{"compound": "α-cristobalite SiO2(101) surface with 4.9 single silanols/nm²", "system": "etch step (*O)SiF3 + FNO(g) → *ONO + SiF4(g) (FNO breaking the last Si-O back bond; once the site has reacted with 2 HF), A_cell = 1.63 nm²", "method": "HSE06-D3(BJ)//r²SCAN+rVV10 with a CCSD(T) cluster correction", "remark": "not checked against measurements", "adsorption energy of the pre-reaction complex (negative if exothermic) [eV]": -0.47, "energy of the separated products relative to the separated reactants [eV]": -0.01, "reaction energy from separated reactants to adsorbed products [eV]": -0.23, "desorption energy E_des of the volatile product [eV]": 0.21}